When trigonal ordered Ga0.2Al0.8N (space group P3m1, #156) is calculated with r2SCAN meta-GGA, the computed band gap is 2.00 eV.

When tetragonal CdGa6GeAs8 (space group P-42m, #111) is calculated with r2SCAN meta-GGA, the bulk modulus is 69 GPa.

When PbFCl-type PrOCl is calculated with HSE06 hybrid DFT (remark: 4f levels left out), the computed least direct gap is 5.92 eV.

We ran r2SCAN meta-GGA on Co3Au (space group Pmmn) and found that its computed band gap is 0.00 eV.